First-principles data

Q: What does PET-OMat-S (machine-learned potential) give for monoclinic Hg3Zn5Mg2S6Se4 (#5)?
A: The volume is 24 Å³ per atom.